GaLu2 in I4/mmm, tetragonal by DFT-PBEsol => lowest ω_opt(Γ) (< 0 if imaginary) 83.98 1/cm, ρab (phonon-limited, 300 K) 31.90 μΩ-cm, ρph(300 K) along c 89.50 μΩ-cm, electron-phonon mass enhancement parameter λ 0.393, electronic mean free path at T = 300 K 4.843 nm